First-principles data

formula; case; method; remark; result
amorphous SiO2 with 4.1 OH/nm²; "reaction [C2H5O]* + MoCl5 → Cl* + [C2H5O]MoCl4 at a full inhibitor layer of ethanol (bound by EtOH + OH* → C2H5O* + H2O; 3.4 per nm²), less one molecule per cell,, 1.45 nm² cell"; r²SCAN+rVV10; "one patch of a glass that a learned potential made; the slab has a lower form"; "Bader charge of the reacting Si atom at the transition state 3.30 e; Bader charge of the reacting O atom at the transition state -1.25 e; Bader charge of the reacting Mo atom at the transition state 2.18 e; Bader charge of the reacting Cl atom at the transition state -0.60 e"
a-Si3N4 with 4.3 NH2/nm² and 4.3 NH/nm²; "reaction [C6H5O]* + MoO2Cl2 → Cl* + [C6H5O]MoO2Cl at a full inhibitor layer of phenol (bound by phenol → C6H5O* + H*; 1.7 per nm²), less one molecule per cell,, 1.16 nm² cell"; r²SCAN+rVV10; "one patch of a glass that a learned potential made; the slab has a lower form"; "Bader charge of the reacting Si atom at the transition state 3.10 e; Bader charge of the reacting O atom at the transition state -1.24 e; Bader charge of the reacting Mo atom at the transition state 2.57 e; Bader charge of the reacting Cl atom at the transition state -0.75 e"
pristine W(110); "reaction C4H12NSi* + H2 → C4H13NSi + H* at a full inhibitor layer of bis(dimethylamino)dimethylsilane (bound by SiMe2(NMe2)2 → SiC4H12N* + C2H6N*; 1.3 per nm²), 1.48 nm² cell"; r²SCAN+rVV10; "the saddle covers only an earlier part of the step; the saddle may be that of another motion"; "Bader charge of the reacting Si atom at the transition state 1.83 e; Bader charge of the reacting C atom at the transition state -0.78 e; Bader charge of the reacting N atom at the transition state -1.45 e"
pristine Cu(111); reaction Si(nPr)(OMe)3 → Si(nPr)(OMe)2* + OMe* (Si(nPr)(OMe)3 = trimethoxy(propyl)silane), 1.48 nm² cell; r²SCAN+rVV10; -; "Bader charge of the reacting Si atom at the transition state 2.49 e; Bader charge of the reacting O atom at the transition state -1.18 e"